Computed values

According to DFT (r2SCAN), the (041) orthorhombic Rh5 Ti3 surface in Pbam has a ΔE_ads of undissociated H2O at the r²SCAN level of -1.01 eV.
At the DFT (r2SCAN) level, the (100) cubic N1 Sn1 Zr3 surface in Pm-3m shows a ΔE_ads of undissociated H2O at the r²SCAN level of -0.73 eV.
According to DFT (r2SCAN), the (011) surface of MnP-type PdGe in Pnma has a ΔE_ads of undissociated H2O at the r²SCAN level of -0.26 eV.
At the DFT (r2SCAN) level, the (001) tetragonal Ag1 Mg1 Zr1 surface in P4/nmm shows a ΔE_ads of undissociated H2O at the r²SCAN level of -0.62 eV.
According to DFT (r2SCAN), the (111) cubic In3 Np1 surface in Pm-3m has a ΔE_ads of undissociated H2O at the r²SCAN level of -0.76 eV.
According to DFT (r2SCAN), the (010) orthorhombic B1 Ni2 Pt1 surface in Pnma has a ΔE_ads of undissociated H2O at the r²SCAN level of -0.81 eV.
According to DFT (r2SCAN), the (0001) trigonal Cu2 Ga1 Sc3 surface in P-3m1 has a ΔE_ads of undissociated H2O at the r²SCAN level of -0.93 eV.
According to DFT (r2SCAN), the (001) surface of Bi4InSe7 in C2/m has a ΔE_ads of undissociated H2O at the r²SCAN level of -0.44 eV.
According to DFT (r2SCAN), the (210) orthorhombic B1 Co1 surface in Pnma has a ΔE_ads of undissociated H2O at the r²SCAN level of -0.58 eV.
At the DFT (r2SCAN) level, the (-111) surface of Ni7PdSi8 in P-1 shows a ΔE_ads of undissociated H2O at the r²SCAN level of -0.56 eV.
At the DFT (r2SCAN) level, the (131) monoclinic N5 Zr6 surface in C2/m shows a ΔE_ads of undissociated H2O at the r²SCAN level of -0.75 eV.
According to DFT (r2SCAN), the (101) tetragonal B2 Nb2 Os1 surface in P4/mnc has a ΔE_ads of undissociated H2O at the r²SCAN level of -1.01 eV.
According to DFT (r2SCAN), the (010) orthorhombic Ge2 Zr1 surface in Cmcm has a ΔE_ads of undissociated H2O at the r²SCAN level of -0.50 eV.
According to DFT (r2SCAN), the (110) surface of Ti5Se4 in I4/m has a ΔE_ads of undissociated H2O at the r²SCAN level of -0.76 eV.
At the DFT (r2SCAN) level, the (10-10) hexagonal Dy1 In6 Ni4 surface in P-6m2 shows a ΔE_ads of undissociated H2O at the r²SCAN level of -0.97 eV.
According to DFT (r2SCAN), the (112) tetragonal Ge1 Hf2 surface in I4/mcm has a ΔE_ads of undissociated H2O at the r²SCAN level of -1.23 eV.